First-principles data

[DFT (LDA)] AlGa7N8 in P3m1 (remark: doubtful: it includes the strain energy of another functional's geometry): energy relative to the composition-weighted average of AlN and GaN in their P63mc forms = 1.997 meV atom⁻¹
[DFT (LDA)] monoclinic ordered Al0.5Ga0.5N in Cm: energy relative to the composition-weighted average of AlN and GaN in their P63mc forms = 6.045 meV atom⁻¹